First-principles data

r²SCAN+rVV10 predicts that Mg_i in ordered AlSb0.75As0.25 (space group P-43m, cubic) (alloy with ordered site occupancies) (remark: the guest may have taken a host atom's site) has a distance from the Mg atom to its nearest neighbour, As (charge 0) of 2.51 Å.